First-principles data

Within r²SCAN+rVV10, a C atom (in a molecule with no bond to the surface; bonded to 3 H and C) of intact adsorbed butanal on α-cristobalite SiO2(101) surface with 2.4 OSi(CH3)3 and 2.4 OH groups per nm² (adsorbed at an areal density of 0.61/nm²) (remark: one of several forms of this termination; at best metastable, as a reacted form is lower) is found to have a C–H bond length of 1.09 Å, a d(C–C) of 1.52 Å and a height relative to the topmost heavy atom of the surface before adsorption of 0.9 Å.

Within r²SCAN+rVV10, a C atom (bonded to 3 H and C) of intact adsorbed EtNH2 on OH-terminated amorphous Al2O3 (7.2 OH nm⁻²) (adsorbed at an areal density of 0.90/nm²) (remark: one small patch, and a learned potential made the glass; the surface is metastable, as it has a lower form) is found to have a C–H bond length of 1.09 Å, a d(C–C) of 1.52 Å and a height relative to the topmost heavy atom of the surface before adsorption of 2.0 Å.

A C atom (bonded to 3 H and C; C-C 1.49 Å) of intact adsorbed acetylacetone (enol) on hydroxylated anatase TiO2(001) slab with 4.7 terminally bound OH per nm² of surface (adsorbed at an areal density of 0.78/nm²) was studied in r²SCAN+rVV10 (remark: the real surface's full reconstruction is left out), where its C–H bond length equals 1.09 Å and its height relative to the topmost heavy atom of the surface before adsorption equals 1.6 Å.

Within r²SCAN+rVV10, a C atom (bonded to H, 2 C and Zr, and to Ru of the surface) of intact adsorbed ZrCp(NMe2)3 on pristine Ru(0001) (adsorbed at an areal density of 0.99/nm²) (remark: partly dissociated, with a bond stretched by over 18%) is found to have a C–H bond length of 1.12 Å, a d_min(C–C) of 1.49 Å, a maximum C–C bond length of 1.51 Å, a C–Zr bond length of 2.43 Å, a C–Ru bond length to the surface of 2.22 Å and a height relative to the topmost heavy atom of the surface before adsorption of 2.2 Å.

Within r²SCAN+rVV10, a C atom (bonded to H and 2 C, and to Zr of the surface; one of 3 alike) of intact adsorbed MgCp2 on pristine monoclinic ZrO2(-111) (adsorbed at an areal density of 0.75/nm²) (remark: partly dissociated, with a bond stretched by over 18%) is found to have a C–H bond length of 1.08 Å, a d_min(C–C) of 1.41 Å, a maximum C–C bond length of 1.42 Å, a C–Zr bond length to the surface of 2.74 Å and a height relative to the topmost heavy atom of the surface before adsorption of 1.5 Å.

A C atom (bonded to 2 H and O, and to Ti of the surface) of intact adsorbed HCHO on clean TiN(100) (adsorbed at an areal density of 0.86/nm²) was studied in r²SCAN+rVV10, where its C–H bond length equals 1.10 Å, its C–O bond length equals 1.43 Å, its C–Ti bond length to the surface equals 2.24 Å and its height relative to the topmost heavy atom of the surface before adsorption equals 2.1 Å.

Within r²SCAN+rVV10, a C atom (in C6H15O3Si; bonded to 2 H, O and C; one of 3 alike) of reacted Si(OEt)4 (split into C6H15O3Si (on Hf and O) and C2H5O (on Hf)) on monoclinic HfO2(001) after fluorination, with 7.6 F atoms/nm² in bridge sites (adsorbed at an areal density of 0.95/nm²) (remark: one of several forms of this termination; the surface is metastable, as it has a lower form; other products may be lower) is found to have a C–H bond length of 1.09 Å, a C–O bond length of 1.43 Å, a d(C–C) of 1.51 Å and a height relative to the topmost heavy atom of the surface before adsorption of 2.4 Å.

A C atom (bonded to 3 H and C) of intact adsorbed BuSH on bare W(110) (coverage 0.88 per nm²) was studied in r²SCAN+rVV10 (remark: at best metastable, as a reacted form is lower), where its C–H bond length equals 1.09 Å, its d(C–C) equals 1.52 Å and its height relative to the topmost heavy atom of the surface before adsorption equals 4.3 Å.

Within r²SCAN+rVV10, a C atom (bonded to 3 H and C) of intact adsorbed EtSH on hydroxylated wurtzite ZnO(0001) with a bridging OH density of 5.6 × 10¹⁴ cm⁻² (adsorbed at an areal density of 0.92/nm²) (remark: the slab has an unscreened polarization field; at best metastable, as a reacted form is lower; a bond of the surface opens) is found to have a C–H bond length of 1.09 Å, a d(C–C) of 1.51 Å and a height relative to the topmost heavy atom of the surface before adsorption of 1.9 Å.

Within r²SCAN+rVV10, a C atom (bonded to 3 H and C) of intact adsorbed EtSH on bare Ta(110) (coverage 0.81 per nm²) (remark: at best metastable, as a reacted form is lower) is found to have a C–H bond length of 1.09 Å, a d(C–C) of 1.51 Å and a height relative to the topmost heavy atom of the surface before adsorption of 4.1 Å.

Within r²SCAN+rVV10, a C atom (in C5H13AlO; bonded to 3 H and C; one of 2 alike) of reacted AlMe2(OiPr) (turned into C5H14AlO2 (with OH from the slab, on Si)) on Si0.5Ge0.5(100) with Si–OH and Ge–H on every dimer, alternating sides along the dimer row (adsorbed at an areal density of 0.82/nm²) (remark: one random arrangement of the alloy; other products may be lower) is found to have a C–H bond length of 1.09 Å, a d(C–C) of 1.51 Å and a height relative to the topmost heavy atom of the surface before adsorption of 0.4 Å.

Within r²SCAN+rVV10, a C atom (bonded to 2 H, C and Zn, and to Ni of the surface) of intact adsorbed ZnEt2 on clean NiSi(010) (Pnma setting, b the shortest axis) (adsorbed at an areal density of 0.44/nm²) (remark: the thin slab distorts; the surface is metastable, as it has a lower form; at best metastable, as a reacted form is lower) is found to have a C–H bond length of 1.10 Å, a d(C–C) of 1.53 Å, a C–Zn bond length of 2.13 Å, a C–Ni bond length to the surface of 2.17 Å and a height relative to the topmost heavy atom of the surface before adsorption of 2.5 Å.

A C atom (in CHO2; bonded to H and 2 O) of reacted HCOOH (split into CHO2 (on In) and H (on O)) on hydroxyl-terminated bixbyite In2O3(111) with 3.4 bridging OH groups per square nanometer (adsorbed at an areal density of 0.56/nm²) was studied in r²SCAN+rVV10 (remark: other products may be lower), where its C–H bond length equals 1.10 Å, its length of the shortest carbon–oxygen bond equals 1.25 Å, its maximum bond distance r_max(C–O) equals 1.27 Å and its height relative to the topmost heavy atom of the surface before adsorption equals 1.0 Å.